compound	case	functional	remark	net Bader charge of H [e]
H_O (one H on an O site) in amorphous InGaZnO4	q = 0, H–Ga = 1.70 Å, H–In = 1.88 Å, nearest O at 2.31 Å from H	r2SCAN	a learned potential made the glass	-0.46